Calculated properties

Task: estimate the HSE06 on r2SCAN+rVV10 geometries result for Ca/Si co-doped rocksalt Al0.67Sc0.33N with 4.17% Ca and 4.17% Si on the cation sites (fully relaxed Al28Sc16Si2Ca2N48 supercell, one special quasi-random structure) (remark: this method missed its lab check).
Answer: calculated band gap (counting any defect levels) 2.26 eV

Q: What does r2SCAN ΔSCF on r2SCAN+rVV10 geometries give for a surface Ru atom (bonded to 9 Ru, and to N of the adsorbate; 1.2 Å below the adsorbate-free surface's top heavy atom) beside intact adsorbed NH3 on Ru(0001) surface with a 1/4 ML p(2×2) oxygen adlayer in hcp hollow sites (0.99 nm⁻² coverage)?
A: The core-level Ru 3d5/2 binding energy (from the Fermi level, calibrated to one measured line) is 279.73 eV, the core-level Ru 3d5/2 binding-energy shift (relative to the substrate's own line) is -0.27 eV, the initial-state part of the Ru 3d5/2 shift (relative to the substrate's own line) is -0.26 eV and the final-state (screening) part of the Ru 3d5/2 shift (relative to the substrate's own line) is -0.01 eV.